Simulation summary

When the 36 In atoms in amorphous mixed oxide of indium, gallium and zinc in the atomic proportions 3:2:1 (defect-free, quenched sample 4) is calculated with r2SCAN (remark: not checked against measurements; a learned potential made the glass), the initial-state ΔBE(In 1s), avg. of the 14 atoms bonded to 5 O vs. avg. of all In is 0.11 eV and the initial-state ΔBE(In 1s), avg. of the 20 atoms bonded to 6 O vs. avg. of all In is -0.10 eV.